First-principles data

At the PBEsol level, monoclinic Cu2FrLiNa2P2 [C2/m, no. 12] shows a lattice constant a of 9.099 Å, a lattice constant b of 5.248 Å, a lattice constant c of 8.293 Å, a density of 4.109 g/cm³, a mean distance to the nearest neighbour of 2.628 Å and a β of the conventional cell of 108.4 °.
Experimentally, unstrained Cu3Pd (L1_2, Pm-3m) has a = 3.65 Å. At the r²SCAN level, L12 Cu3Pd [Pm-3m, no. 221] (-3% axial strain in the [111] direction) shows a lattice constant a of 3.665 Å, a density of 10.03 g/cm³, a mean distance to the nearest neighbour of 2.557 Å, a shortest distance from Pd to its first shell of neighbours of 2.557 Å, a longest distance from Pd to its first shell of neighbours of 2.625 Å and a mean transverse strain of 0.973 %.
According to r²SCAN, trigonal C2SiTa [P3m1, no. 156] has a lattice constant a of 3.222 Å, a lattice constant c of 27.33 Å, a density of 7.873 g/cm³, a mean distance to the nearest neighbour of 1.961 Å, a shortest distance from Ta to its first shell of neighbours of 2.035 Å and a longest distance from Ta to its first shell of neighbours of 2.212 Å.
According to r²SCAN, orthorhombic CdO4Pb2Zn [Imm2, no. 44] (under 5 GPa pressure) has a lattice constant a of 5.680 Å, a lattice constant b of 5.765 Å, a lattice constant c of 7.792 Å, a density of 8.542 g/cm³, a mean distance to the nearest neighbour of 2.112 Å and a shortest distance from Pb to its first shell of neighbours of 2.311 Å.
At the HSE06 level, monoclinic As5B6Sb [Pm, no. 6] (-2% isotropic strain within the (100) plane) shows a lattice constant a of 5.985 Å, a lattice constant b of 3.359 Å, a lattice constant c of 8.233 Å, a density of 5.631 g/cm³, a mean distance to the nearest neighbour of 2.046 Å and a shortest distance from As to its first shell of neighbours of 2.019 Å.
According to rVV10, C20H16Br4FeS8Se8 [P-1] (-1% uniaxial strain along [010]) has a lattice constant a of 6.633 Å, a lattice constant b of 8.041 Å, a lattice constant c of 33.34 Å, a density of 2.848 g/cm³, a mean distance to the nearest neighbour of 1.474 Å and a shortest distance from H to its first shell of neighbours of 1.091 Å.
At the r²SCAN level, Ta5Al [C2/m] (at 9 GPa) shows a lattice constant a of 10.20 Å, a lattice constant b of 3.431 Å, a lattice constant c of 6.087 Å, a density of 15.18 g/cm³, a mean distance to the nearest neighbour of 2.795 Å and a shortest distance from Al to its first shell of neighbours of 2.790 Å.
According to PBEsol, monoclinic In4S4Si [Cc, no. 9] (-1% axial strain in the [010] direction) has a lattice constant a of 13.71 Å, a lattice constant b of 10.73 Å, a lattice constant c of 6.593 Å, a density of 4.666 g/cm³, a mean distance to the nearest neighbour of 2.438 Å and a shortest distance from In to its first shell of neighbours of 2.732 Å.
At the HSE06 level, trigonal Na2Se2Sr [P-3m1, no. 164] (+2% isotropic strain within the (11-20) plane) shows a lattice constant a of 4.670 Å, a lattice constant c of 7.678 Å, a density of 3.396 g/cm³, a mean distance to the nearest neighbour of 2.937 Å, a shortest distance from Se to its first shell of neighbours of 2.874 Å and a longest distance from Se to its first shell of neighbours of 3.250 Å.
At the r²SCAN+D3(BJ) level, trigonal HfS2Se4Ta2 [P3m1, no. 156] shows a lattice constant a of 3.470 Å, a lattice constant c of 19.61 Å, a density of 7.474 g/cm³, a mean distance to the nearest neighbour of 2.579 Å, a shortest distance from Hf to its first shell of neighbours of 2.540 Å and a longest distance from Hf to its first shell of neighbours of 2.541 Å.
At the r²SCAN+D3(BJ) level, trigonal Pt2S2Se4Ti [P3m1, no. 156] (under 1 GPa pressure) shows a lattice constant a of 3.614 Å, a lattice constant c of 16.00 Å, a density of 7.508 g/cm³, a mean distance to the nearest neighbour of 2.469 Å, a shortest distance from Se to its first shell of neighbours of 2.479 Å and a longest distance from Se to its first shell of neighbours of 2.585 Å.
According to r²SCAN, orthorhombic CdInPt10 [Cmmm, no. 65] (+1.6% isotropic strain within the (001) plane) has a lattice constant a of 4.079 Å, a lattice constant b of 12.24 Å, a lattice constant c of 7.707 Å, a density of 18.80 g/cm³, a mean distance to the nearest neighbour of 2.783 Å and a shortest distance from In to its first shell of neighbours of 2.802 Å.
Measurements on InS (Pnnm) at ambient pressure find a density of 5.18 g/cm³. According to r²SCAN, cubic indium(II) sulfide [Fm-3m, no. 225] (under 1.5 GPa pressure) has a lattice constant a of 5.597 Å, a density of 5.564 g/cm³ and a mean distance to the nearest neighbour of 2.798 Å.
According to r²SCAN, rhombohedral As2Ga2In5Sb5 [R3m, no. 160] (under 0.5 GPa pressure) has a lattice constant a of 4.449 Å, a lattice constant c of 76.42 Å, a density of 5.599 g/cm³, a mean distance to the nearest neighbour of 2.669 Å, a shortest distance from Sb to its first shell of neighbours of 2.646 Å and a longest distance from Sb to its first shell of neighbours of 2.838 Å.
At the r²SCAN level, RuCo5Cu2 [Immm] shows a lattice constant a of 5.047 Å, a lattice constant b of 5.110 Å, a lattice constant c of 7.211 Å, a density of 9.336 g/cm³, a mean distance to the nearest neighbour of 2.524 Å and a shortest distance from Ru to its first shell of neighbours of 2.524 Å.
According to PBEsol, monoclinic Co3Fe2Ga [C2/m, no. 12] has a lattice constant a of 8.357 Å, a lattice constant b of 3.880 Å, a lattice constant c of 4.849 Å, a density of 8.898 g/cm³, a mean distance to the nearest neighbour of 2.411 Å and a β of the conventional cell of 121.8 °.